DFT results

compound, space group, case, functional, electronic density of states near the Fermi level (within about 0.2 eV) [states/eV per atom]
HfTa2ZrSi4, Pmm2, "+2% biaxial strain in the (001) plane, other dimensions held", rev-vdW-DF2, 0.479